Q: What does r2SCAN+rVV10 give for Ba2Mg2As2O [P63/mmc]?
A: The field gradient Vzz (Mg) is -1.07 ×10²¹ V/m², the field gradient's asymmetry (Mg) is 0.00, the quadrupole coupling size (Mg) is 5.17 MHz, the highest NQR line (Mg) is 1.55 MHz, the field gradient Vzz (As) is -5.77 ×10²¹ V/m² and the field gradient's asymmetry (As) is 0.00.

Task: estimate the r2SCAN+rVV10 result for Cs₃Sc₂As₃ [P2₁/m].
Answer: field gradient Vzz (Sc) 4.28 ×10²¹ V/m², field gradient's asymmetry (Sc) 0.88, quadrupole coupling size (Sc) 22.8 MHz and highest NQR line (Sc) 4.47 MHz

Q: What does r2SCAN+rVV10 give for Tl2BaSn2S4 [C2/m]?
A: The field gradient Vzz (Sn) is -12.3 ×10²¹ V/m² and the field gradient's asymmetry (Sn) is 0.24.

Task: estimate the r2SCAN+rVV10 result for NaTl₃Sb₂Te₆ [C2/m].
Answer: field gradient Vzz (Na) -0.21 ×10²¹ V/m², field gradient's asymmetry (Na) 0.88, quadrupole coupling size (Na) 0.538 MHz, highest NQR line (Na) 0.302 MHz, field gradient Vzz (Sb) 1.48 ×10²¹ V/m² and field gradient's asymmetry (Sb) 0.87

Q: What does r2SCAN give for Y₂Ru₂Si₂B [C2/m]?
A: The field gradient Vzz (Y) is -1.63 ×10²¹ V/m², the field gradient's asymmetry (Y) is 0.17, the field gradient Vzz (Ru) is 1.79 ×10²¹ V/m², the field gradient's asymmetry (Ru) is 0.69, the quadrupole coupling size (Ru) is 19.9 MHz and the highest NQR line (Ru) is 5.54 MHz.

Task: estimate the r2SCAN result for Sr₈PdPtAu₂ [P2/m].
Answer: field gradient Vzz (Pd) -1.51 ×10²¹ V/m², field gradient's asymmetry (Pd) 0.00, quadrupole coupling size (Pd) 24.1 MHz and highest NQR line (Pd) 7.24 MHz

Task: estimate the r2SCAN result for RbNaOsF6 [P312].
Answer: field gradient Vzz (Rb) -3.24 ×10²¹ V/m², field gradient's asymmetry (Rb) 0.01, quadrupole coupling size (Rb) 10.4 MHz, highest NQR line (Rb) 5.22 MHz, field gradient Vzz (Na) 0.83 ×10²¹ V/m² and field gradient's asymmetry (Na) 0.04

Task: estimate the r2SCAN+rVV10 result for K₂CrU₂Se₆ [C2/m].
Answer: field gradient Vzz (K) -1.67 ×10²¹ V/m², field gradient's asymmetry (K) 0.19, quadrupole coupling size (K) 2.43 MHz, highest NQR line (K) 1.22 MHz, field gradient Vzz (Cr) -0.95 ×10²¹ V/m² and field gradient's asymmetry (Cr) 0.34

Q: What does r2SCAN+U+rVV10 give for PaTiI₆ [P3̄1m]?
A: The field gradient Vzz (Ti) is 4.66 ×10²¹ V/m², the field gradient's asymmetry (Ti) is 0.77, the quadrupole coupling size (Ti) is 27.9 MHz, the highest NQR line (Ti) is 5.59 MHz, the field gradient Vzz (I) is -18.9 ×10²¹ V/m² and the field gradient's asymmetry (I) is 0.69.

Q: What does r2SCAN give for LaPd4Ge [Cmmm]?
A: The field gradient Vzz (La) is 9.00 ×10²¹ V/m², the field gradient's asymmetry (La) is 0.17, the quadrupole coupling size (La) is 44.8 MHz, the highest NQR line (La) is 9.58 MHz, the field gradient Vzz (Ge) is -4.21 ×10²¹ V/m² and the field gradient's asymmetry (Ge) is 0.29.

Q: What does r2SCAN give for CaMg₃GeN₄ [Cm]?
A: The field gradient Vzz (Ca) is 5.67 ×10²¹ V/m², the field gradient's asymmetry (Ca) is 0.18, the quadrupole coupling size (Ca) is 5.60 MHz, the highest NQR line (Ca) is 1.20 MHz, the field gradient Vzz (Ge) is -6.08 ×10²¹ V/m² and the field gradient's asymmetry (Ge) is 0.21.

Task: estimate the r2SCAN result for Sr2Ir3PtGa4 [P-4m2].
Answer: field gradient Vzz (Sr) -1.08 ×10²¹ V/m², field gradient's asymmetry (Sr) 0.97, quadrupole coupling size (Sr) 7.99 MHz and highest NQR line (Sr) 1.22 MHz

Q: What does r2SCAN give for ScMg₄Cu₅ [P4/mmm]?
A: The field gradient Vzz (Sc) is -0.71 ×10²¹ V/m², the field gradient's asymmetry (Sc) is 0.00, the quadrupole coupling size (Sc) is 3.80 MHz and the highest NQR line (Sc) is 0.814 MHz.

Task: estimate the r2SCAN result for Ca3Au3Sn2 [Cmcm].
Answer: field gradient Vzz (Sn) 10.8 ×10²¹ V/m² and field gradient's asymmetry (Sn) 0.17

Task: estimate the r2SCAN result for YMgZr [Pmmn].
Answer: field gradient Vzz (Y) 2.58 ×10²¹ V/m², field gradient's asymmetry (Y) 0.20, field gradient Vzz (Mg) 0.63 ×10²¹ V/m², field gradient's asymmetry (Mg) 0.65, quadrupole coupling size (Mg) 3.02 MHz and highest NQR line (Mg) 0.847 MHz

Task: estimate the r2SCAN result for Ti₈ZnBi₂ [C2/m].
Answer: field gradient Vzz (Zn) -0.73 ×10²¹ V/m², field gradient's asymmetry (Zn) 0.26, quadrupole coupling size (Zn) 2.16 MHz, highest NQR line (Zn) 0.639 MHz, field gradient Vzz (Bi) 16.7 ×10²¹ V/m² and field gradient's asymmetry (Bi) 0.08

Task: estimate the r2SCAN result for Ni₃PdN [Pm3̄m].
Answer: field gradient Vzz (Ni) 2.28 ×10²¹ V/m², field gradient's asymmetry (Ni) 0.00, quadrupole coupling size (Ni) 8.95 MHz, highest NQR line (Ni) 4.47 MHz and field gradient Vzz (N) 0.00 ×10²¹ V/m²

Task: estimate the r2SCAN+rVV10 result for Ag4Sb3Se8 [R-3m].
Answer: field gradient Vzz (Sb) 3.47 ×10²¹ V/m², field gradient's asymmetry (Sb) 0.07, quadrupole coupling size (Sb) 45.6 MHz and highest NQR line (Sb) 13.7 MHz

Task: estimate the r2SCAN result for CsAsBrF₃ [P1̄].
Answer: field gradient Vzz (Cs) -2.06 ×10²¹ V/m², field gradient's asymmetry (Cs) 0.15, quadrupole coupling size (Cs) 0.171 MHz, highest NQR line (Cs) 0.037 MHz, field gradient Vzz (As) -23.8 ×10²¹ V/m² and field gradient's asymmetry (As) 0.09

Task: estimate the r2SCAN result for La₂IrAl₃ [P6₃/mmc].
Answer: field gradient Vzz (La) 8.53 ×10²¹ V/m², field gradient's asymmetry (La) 0.00, quadrupole coupling size (La) 42.5 MHz, highest NQR line (La) 9.10 MHz, field gradient Vzz (Al) -2.16 ×10²¹ V/m² and field gradient's asymmetry (Al) 0.26

Task: estimate the r2SCAN+U result for RbNa2PuF6 [R3].
Answer: field gradient Vzz (Rb) 4.20 ×10²¹ V/m², field gradient's asymmetry (Rb) 0.10, quadrupole coupling size (Rb) 13.6 MHz and highest NQR line (Rb) 6.79 MHz

Q: What does r2SCAN+rVV10 give for CsSnSbS3 [P21/m]?
A: The field gradient Vzz (Sb) is -29.2 ×10²¹ V/m², the field gradient's asymmetry (Sb) is 0.01, the quadrupole coupling size (Sb) is 383 MHz and the highest NQR line (Sb) is 115 MHz.

Task: estimate the r2SCAN result for MoNi₂Ir [Pnma].
Answer: field gradient Vzz (Mo) 3.20 ×10²¹ V/m², field gradient's asymmetry (Mo) 0.53, quadrupole coupling size (Mo) 1.70 MHz and highest NQR line (Mo) 0.487 MHz

Task: estimate the r2SCAN result for CeThN2Te [I4mm].
Answer: field gradient Vzz (N) -0.70 ×10²¹ V/m², field gradient's asymmetry (N) 0.92, quadrupole coupling size (N) 0.347 MHz, highest NQR line (N) 0.340 MHz, field gradient Vzz (Te) -0.86 ×10²¹ V/m² and field gradient's asymmetry (Te) 0.00